Formula	Space group	Case	Theory	Remark	Density of states within about 0.4 eV of the Fermi level [states/eV per atom]
Pd9Al2Bi	P4/mmm	neutral Pd vacancy (site 1 of 4), 48-atom cell	vdW-DF2	-	0.569
monoclinic YPdAs2	C2/m	neutral Y_Pd defect, periodic cell with 32 atoms	GGA-PBEsol	doubtful: it relaxed to a cell whose proportions differ from the given one's by over 8%	0.515